amorphous oxide of In and Zn in the atomic ratio 1:1, Zn atom (bonded to 4 O; 3.57 Å from the defect) at an O vacancy holding one H (charge +1; as H on metal; the missing O was bonded to 3 In and 1 Zn; nearest metals Zn at 2.0 Å, In at 2.2 Å, In at 2.2 Å, In at 2.7 Å and Zn at 3.3 Å); r²SCAN (remark: such values missed their lab check; a learned potential made the glass); QCC C_Q for Zn-67: 28.9 MHz; ηQ: 0.22
amorphous oxide with a metal composition of In:Ga:Zn = 2:3:1, Zn atom (bonded to 4 O; 3.13 Å from the defect) at interstitial H (charge -1; as a hydroxyl; nearest metals Ga at 2.4 Å, In at 2.6 Å, Ga at 2.6 Å, In at 3.0 Å and Zn at 3.1 Å); r²SCAN (remark: such values missed their lab check; a learned potential made the glass; metals trap two of the electrons, and in HSE06 such forms are almost never as stable as charge +1); QCC C_Q for Zn-67: 12.8 MHz; ηQ: 0.83
low-density amorphous InGaZnO₄ (5.53 g/cm³), Zn atom (bonded to 4 O; 3.98 Å from the defect) at an O vacancy (charge 0; the missing O was bonded to 2 In and 1 Ga; nearest metals In at 1.9 Å, In at 2.0 Å, Ga at 2.9 Å, Zn at 3.9 Å and Zn at 4.0 Å); r²SCAN (remark: such values missed their lab check; a learned potential made the glass; the sign means little, as η is near 1); QCC C_Q for Zn-67: 22.7 MHz; ηQ: 0.96
amorphous In-Zn oxide (In:Zn = 2:1), Zn atom (bonded to 4 O; 3.78 Å from the defect) at interstitial H (charge +1; as a hydroxyl; nearest metals In at 2.6 Å, In at 2.6 Å, Zn at 2.7 Å, Zn at 2.8 Å and Zn at 3.0 Å); r²SCAN (remark: such values missed their lab check; a learned potential made the glass; includes a lasting rearrangement of the glass; the sign means little, as η is near 1); QCC C_Q for Zn-67: -15.0 MHz; ηQ: 0.90
amorphous oxide of In and Zn in the atomic ratio 1:3, Zn atom (bonded to 4 O; 2.66 Å from the defect) at an O vacancy (charge 0; the missing O was bonded to 2 In and 1 Zn; nearest metals Zn at 1.6 Å, In at 1.9 Å, In at 2.3 Å, Zn at 2.7 Å and Zn at 3.1 Å); HSE06 on r²SCAN geometries (remark: such values missed their lab check; a learned potential made the glass; it may ionize in a larger cell); QCC C_Q for Zn-67: 19.3 MHz
amorphous In-Ga-Zn oxide (In:Ga:Zn = 1:3:2), Zn atom (bonded to 4 O; 2.74 Å from the defect) at an O vacancy (charge +2; the missing O was bonded to 3 Ga; nearest metals Ga at 1.9 Å, Ga at 1.9 Å, Ga at 2.4 Å, Zn at 2.7 Å and Zn at 3.1 Å); HSE06 on r²SCAN geometries (remark: such values missed their lab check; a learned potential made the glass); QCC C_Q for Zn-67: -22.9 MHz
amorphous oxide with a metal composition of In:Ga:Zn = 1:1:2, Zn atom (bonded to 4 O; 3.52 Å from the defect) at an O vacancy holding one H (charge +1; as H on metal; the missing O was bonded to 2 Ga and 1 Zn; nearest metals Ga at 1.8 Å, Ga at 2.1 Å, Ga at 3.2 Å, Zn at 3.4 Å and Zn at 3.4 Å); LAK on r²SCAN geometries (remark: such values missed their lab check; a learned potential made the glass; includes a lasting rearrangement of the glass); QCC C_Q for Zn-67: -18.4 MHz
amorphous oxide with a metal composition of In:Ga:Zn = 1:3:6, Zn atom (bonded to 4 O; 3.58 Å from the defect) at interstitial H (charge -1; as a hydroxyl; nearest metals Ga at 2.4 Å, Zn at 2.5 Å, Zn at 2.6 Å, Zn at 2.7 Å and Ga at 2.9 Å); r²SCAN (remark: such values missed their lab check; a learned potential made the glass; metals trap two of the electrons, and in HSE06 such forms are almost never as stable as charge +1; includes a lasting rearrangement of the glass); QCC C_Q for Zn-67: -22.1 MHz; ηQ: 0.85
amorphous In-Zn oxide (In:Zn = 1:2), Zn atom (bonded to 4 O; 2.54 Å from the defect) at an O vacancy (charge +2; the missing O was bonded to 1 In and 3 Zn; nearest metals In at 2.3 Å, Zn at 2.4 Å, Zn at 2.5 Å, Zn at 2.7 Å and Zn at 3.3 Å); r²SCAN (remark: such values missed their lab check; a learned potential made the glass); QCC C_Q for Zn-67: 31.8 MHz; ηQ: 0.37
amorphous oxide of Ga and Zn in the atomic ratio 1:5, Zn atom (bonded to 4 O; 3.44 Å from the defect) at an O vacancy holding one H (charge -1; as H on metal; the missing O was bonded to 4 Zn; nearest metals Zn at 1.4 Å, Zn at 1.6 Å, Zn at 1.8 Å, Zn at 2.2 Å and Zn at 3.6 Å); HSE06 on r²SCAN geometries (remark: such values missed their lab check; a learned potential made the glass; metals trap two of the electrons, and in HSE06 such forms are almost never as stable as charge +1); QCC C_Q for Zn-67: -13.8 MHz
amorphous oxide with a metal composition of In:Ga:Zn = 1:1:4, Zn atom (bonded to 4 O; 2.62 Å from the defect) at interstitial H (charge -1; as H on metal; nearest metals In at 1.8 Å, Ga at 2.4 Å, Zn at 2.6 Å, Zn at 2.7 Å and Ga at 3.3 Å); LAK on r²SCAN geometries (remark: such values missed their lab check; a learned potential made the glass; usually not the lowest form at this charge); QCC C_Q for Zn-67: 17.4 MHz
amorphous In-Zn oxide (In:Zn = 1:5), Zn atom (bonded to 4 O at 1.93 to 2.06 Å), defect-free, quenched sample 1; r²SCAN with semicore states (remark: such values missed their lab check; a learned potential made the glass); QCC C_Q for Zn-67: 7.8 MHz
amorphous oxide of Ga and Zn in the atomic ratio 5:1, Zn atom (bonded to 4 O; to 5 O without the defect; 2.74 Å from the defect) at an O vacancy holding one H (charge -1; as H on metal; the missing O was bonded to 3 Ga; nearest metals Ga at 1.3 Å, Ga at 2.0 Å, Ga at 2.4 Å, Ga at 3.0 Å and Ga at 3.5 Å); r²SCAN (remark: such values missed their lab check; a learned potential made the glass; metals trap two of the electrons, and in HSE06 such forms are almost never as stable as charge +1); QCC C_Q for Zn-67: -24.7 MHz; ηQ: 0.76
amorphous In-Ga-Zn oxide (In:Ga:Zn = 10:1:1), Zn atom (bonded to 4 O; 3.44 Å from the defect) at interstitial H (charge -1; as a hydroxyl; nearest metals In at 2.5 Å, In at 2.6 Å, In at 2.8 Å, In at 2.8 Å and Zn at 3.4 Å); HSE06 on r²SCAN geometries (remark: such values missed their lab check; a learned potential made the glass; it may ionize in a larger cell; metals trap two of the electrons, and in HSE06 such forms are almost never as stable as charge +1; the sign means little, as η is near 1); QCC C_Q for Zn-67: -18.0 MHz